First-principles data

NaPoSe₂(101) surface (I4₁/amd), film 10.7 angstroms in thickness / r²SCAN / electronic DOS in a window of about ±0.2 eV centered on the Fermi energy 0.157 states/eV per atom
Na2AgSbBr6 (R3) / HSE / calculated maximum bandgap in the neighbourhood of the Fermi energy 2.740 eV / calculated HOMO-LUMO gap 2.740 eV